Computed values

At the HSE06 on r2SCAN geometries level, an O atom (bonded to 1 In, 2 Ga and 1 Zn; 3.15 Å from the defect) at interstitial H (charge -1; as H on metal; nearest metals Ga at 1.6 Å, Zn at 2.5 Å, Zn at 2.8 Å, Ga at 3.1 Å and Ga at 3.2 Å) in non-crystalline InGaZnO4 formed by cooling at 270 kelvin per picosecond (remark: such values missed their lab check; a learned potential made the glass; usually not the lowest form at this charge; the sign means little, as η is near 1) shows a ¹⁷O NMR quadrupolar coupling parameter C_Q of -1.06 MHz.

At the rev-vdW-DF2//r2SCAN+rVV10 level, the etch step (*CH2)2(*O)SiF + H(g) → (*CH2)(*O)SiF• + *CH3 (H• breaking the Si-C back bond, from the C side; CH2 in place of two of the site's O neighbours) on OH-terminated α-cristobalite SiO2(101) (4.9 single silanols/nm²) (1.63 nm² slab cell) (remark: r2SCAN+rVV10 missed its lab check on barriers; semilocal DFT tends to lower or remove radicals' barriers; the product probably lies well above its usual form) shows an Eb,rev of 1.29 eV.

At the RPBE level, Co at the Σ9 (114)[1-10] symmetric tilt grain boundary in bcc W (1.17 solute atoms per nm²) (remark: the same calculation in r2SCAN missed its lab check) shows a segregation energy at the most favorable segregation site, referenced to the lowest-energy bulk W site (negative means segregation is favorable) of -1.40 eV.

According to HSE06 on r2SCAN+rVV10 geometries, a 5-layer stack of MoS2 in AbA CaC AbA BcB CaC stacking (site order: bottom to top, uppercase = anion) (remark: not checked against measurements) has a V_2 − V_1 (mean electrostatic potential at each layer's atoms, layers numbered from the bottom) of 56.2 mV, a V_3 − V_2 (mean electrostatic potential at each layer's atoms, layers numbered from the bottom) of -50.6 mV, a V_4 − V_3 (mean electrostatic potential at each layer's atoms, layers numbered from the bottom) of -51.8 mV and a V_5 − V_4 (mean electrostatic potential at each layer's atoms, layers numbered from the bottom) of -57.0 mV.

At the PBEsol on r2SCAN geometries level, the model's only Hf atom bonded to five O and one Ta in the monoclinic HfO2(001) in a stack of m-HfO2(001) between two TaN(001) contacts (remark: atoms' shifts narrowly missed their lab check; one small model of the interface; the stack has a lower, rebuilt form; the shift's zero is unsure by a few tenths of an eV; the frozen core made Hf's shifts 21% too large in test molecules) shows an initial-state Hf 4f binding-energy shift (relative to the mean line 3 to 5.5 Å from the metal in the monoclinic HfO2(001)) of 0.41 eV.

According to r2SCAN meta-GGA, a Zn atom (bonded to 4 O; 3.18 Å from the defect) at interstitial H (charge -1; as a hydroxyl; nearest metals Zn at 2.2 Å, Zn at 2.4 Å, Zn at 2.4 Å, Zn at 2.4 Å and Zn at 2.4 Å) in a-In-Zn-O (cation ratio In:Zn = 1:3) (remark: such values missed their lab check; a learned potential made the glass; it may ionize in a larger cell; metals trap two of the electrons, and in HSE06 such forms are almost never as stable as charge +1) has a nuclear quadrupole coupling constant C_Q of ⁶⁷Zn of 10.8 MHz and a quadrupolar asymmetry of 0.85.

According to ωB97X-D3(BJ), the transition state of the gas-phase reaction HF + SiH3OSiOSiH3 → SiHF(OSiH3)2 (singlet path; second reactant: a molecular model of a twofold Si, which is a silylene; surface modeled: silica) has an absolute value of the imaginary frequency of 1284 cm⁻¹ and a total Hirshfeld charge of the reactant 1 fragment of -0.07 e.

At the r2SCAN meta-GGA level, oxygen-site fluorine (FO) in monoclinic HfO2 (O_3c site, charge state q = +1) shows a d(F–Hf) to the closest Hf atom of 2.14 Å, a spring constant for stretching between fluorine and the closest hafnium atom of 4.0 eV/Å², an interatomic distance r_F–Hf (2nd nearest Hf) of 2.17 Å, a F–Hf stretching force constant for the 2nd nearest Hf atom of 2.6 eV/Å², a F–Hf distance (3rd nearest Hf atom) of 2.27 Å and a F–Hf stretching force constant for the 3rd nearest Hf atom of 1.1 eV/Å².